{"formula": "trigonal PdAg₂", "sg": "P3̄m1", "xc": "revTPSS", "D(E) averaged from about 0.2 eV below to about 0.2 eV above E_F [states/eV per atom]": 0.400}
{"formula": "trigonal Ti₃S₂Se₄", "sg": "P3̄m1", "xc": "DFT (r2SCAN)", "D(E) averaged from about 0.2 eV below to about 0.2 eV above E_F [states/eV per atom]": 0.201}
{"formula": "trigonal ZrPtS₃Te", "sg": "P3m1", "case": "(0001) in-plane biaxial strain of +1%, no out-of-plane cell relaxation", "xc": "DFT (LDA)", "D(E) averaged from about 0.2 eV below to about 0.2 eV above E_F [states/eV per atom]": 0.229, "elastic strain energy [meV atom⁻¹]": 1.799, "avg. in-plane stress (+ = tension) [GPa]": 1.596}
{"formula": "BaNiGa2", "sg": "R-3m", "xc": "rev-vdW-DF2", "D(E) averaged from about 0.2 eV below to about 0.2 eV above E_F [states/eV per atom]": 0.763, "average v_F [10⁵ m/s]": 4.306}
{"formula": "trigonal BaMgAu₂Zn₂", "sg": "P3̄m1", "case": "at the lattice parameters of BaMgAu₂Al₂", "xc": "hybrid DFT (HSE06)", "D(E) averaged from about 0.2 eV below to about 0.2 eV above E_F [states/eV per atom]": 0.408}
{"formula": "orthorhombic PtAl₇", "sg": "Fmmm", "xc": "hybrid DFT (HSE06)", "D(E) averaged from about 0.2 eV below to about 0.2 eV above E_F [states/eV per atom]": 0.297}
{"formula": "CMo2", "sg": "P-3m1", "case": "+0.75% biaxial strain in the (10-10) plane", "xc": "mBEEF", "D(E) averaged from about 0.2 eV below to about 0.2 eV above E_F [states/eV per atom]": 0.461, "average v_F [10⁵ m/s]": 6.529, "elastic strain energy [meV atom⁻¹]": 2.292, "avg. in-plane stress (+ = tension) [GPa]": 4.161}
{"formula": "hexagonal ScCu₃", "sg": "P6₃/mmc", "xc": "DFT-PBEsol", "D(E) averaged from about 0.2 eV below to about 0.2 eV above E_F [states/eV per atom]": 0.558}
{"formula": "tetragonal SrPtGe₃", "sg": "I4mm", "case": "uniaxial [001] strain of +3.6%", "xc": "hybrid DFT (HSE06)", "D(E) averaged from about 0.2 eV below to about 0.2 eV above E_F [states/eV per atom]": 0.256, "elastic strain energy [meV atom⁻¹]": 7.613, "σ_uniaxial (tensile > 0) [GPa]": 3.377}
{"formula": "CaIrAg", "sg": "Imma", "xc": "DFT-PBEsol", "D(E) averaged from about 0.2 eV below to about 0.2 eV above E_F [states/eV per atom]": 0.809, "modulus of rigidity (Hill average) [GPa]": 46.34, "Young's modulus (Voigt–Reuss–Hill average) [GPa]": 123.0, "intraband plasma frequency ω_p (isotropic average) [eV]": 3.660, "direction-averaged ρλ [10⁻¹⁶ Ω m²]": 14.31, "isotropic Poisson ratio (VRH)": 0.327}
{"formula": "cubic AuGaSn", "sg": "F4̄3m", "xc": "LDA (VWN)", "D(E) averaged from about 0.2 eV below to about 0.2 eV above E_F [states/eV per atom]": 0.349, "average v_F [10⁵ m/s]": 10.52}
{"formula": "rhombohedral PtNi₃Se₆", "sg": "R3", "xc": "TM", "D(E) averaged from about 0.2 eV below to about 0.2 eV above E_F [states/eV per atom]": 0.537}
{"formula": "hexagonal Hf₄AgZnN₂", "sg": "P6̄m2", "xc": "PBEsol+SOC", "D(E) averaged from about 0.2 eV below to about 0.2 eV above E_F [states/eV per atom]": 0.491}
{"formula": "tetragonal CuPdAs", "sg": "P4/nmm", "case": "at the lattice parameters of RhPdAs", "xc": "DFT (r2SCAN)", "D(E) averaged from about 0.2 eV below to about 0.2 eV above E_F [states/eV per atom]": 0.473, "intraband plasma frequency ω_p (isotropic average) [eV]": 6.678, "basal-plane Drude plasma energy ħω_p [eV]": 7.071, "bare c-axis plasma frequency ω_p,c [eV]": 5.812, "direction-averaged ρλ [10⁻¹⁶ Ω m²]": 8.632, "ρ_0λ within the basal plane [10⁻¹⁶ Ω m²]": 7.736}
{"formula": "NbRh", "sg": "P4/mmm", "case": "+1.6% biaxial strain in the (100) plane, other dimensions held", "xc": "BEEF-vdW", "D(E) averaged from about 0.2 eV below to about 0.2 eV above E_F [states/eV per atom]": 0.908, "average v_F [10⁵ m/s]": 5.637, "elastic strain energy [meV atom⁻¹]": 11.36, "avg. in-plane stress (+ = tension) [GPa]": 7.502}
{"formula": "orthorhombic Y₂Ni₄SnSi₃", "sg": "Amm2", "xc": "hybrid DFT (HSE06)", "D(E) averaged from about 0.2 eV below to about 0.2 eV above E_F [states/eV per atom]": 0.412}
{"formula": "trigonal ZrHf₂Se₄Te₂", "sg": "P3m1", "case": "at the lattice parameters of ZrPt₂Se₄Te₂", "xc": "r2SCAN+rVV10+SOC", "D(E) averaged from about 0.2 eV below to about 0.2 eV above E_F [states/eV per atom]": 0.192}
{"formula": "rhombohedral Pd₂CuSn₄", "sg": "R3̄m", "xc": "DFT-PBEsol", "D(E) averaged from about 0.2 eV below to about 0.2 eV above E_F [states/eV per atom]": 0.366}
{"formula": "TaCdAg", "sg": "P4/nmm", "xc": "HSE12", "D(E) averaged from about 0.2 eV below to about 0.2 eV above E_F [states/eV per atom]": 0.465}
{"formula": "tetragonal CaZnGa₆", "sg": "P4/mmm", "xc": "WC", "D(E) averaged from about 0.2 eV below to about 0.2 eV above E_F [states/eV per atom]": 0.331}
{"formula": "Ir2Si", "sg": "I4/mmm", "case": "on the lattice of Pt2Si", "xc": "MS-B86bl", "D(E) averaged from about 0.2 eV below to about 0.2 eV above E_F [states/eV per atom]": 0.833, "average v_F [10⁵ m/s]": 6.533}
{"formula": "tetragonal CaPtCN", "sg": "P4/nmm", "case": "at the lattice parameters of CaNiCN", "xc": "HISS", "D(E) averaged from about 0.2 eV below to about 0.2 eV above E_F [states/eV per atom]": 0.137}
{"formula": "hexagonal Li₅Se", "sg": "P6̄2m", "xc": "vdW-DF2", "D(E) averaged from about 0.2 eV below to about 0.2 eV above E_F [states/eV per atom]": 0.369}
{"formula": "tetragonal Ti₄Al₃", "sg": "I4/mmm", "xc": "HSE12s", "D(E) averaged from about 0.2 eV below to about 0.2 eV above E_F [states/eV per atom]": 0.884}